DFT results

r2SCAN gives C replacing O in monoclinic ZrO2 in P21/c (threefold O site, charge -2) a minimum carbon–oxygen separation r_min of 2.68 angstrom, a spring constant for stretching between carbon and the closest oxygen atom of 4.5 eV/Å², a C–O distance to the 2nd nearest O atom of 2.72 angstrom and a bond-stretching force constant between carbon and its 2nd closest oxygen atom of 4.3 eV/Å².
HSE06 predicts that C on O's site in wurtzite ZnO in P63mc (charge +4, C relaxed off the site, like an interstitial beside a vacancy) (remark: from a small supercell, whose images affect the defect strongly) has a d(C–O) for the nearest O atom among the neighbours of C and of its original site of 1.14 angstrom, a d(C–Zn) for the nearest Zn atom among the neighbours of C and of its original site of 2.16 angstrom, a distance r(C–Zn) for the 2nd to 3rd nearest of the Zn atoms adjacent to C or to its site before relaxation of 3.11 angstrom and a C–Zn distance (4th nearest Zn among the neighbors of C and of its original site) of 4.22 angstrom.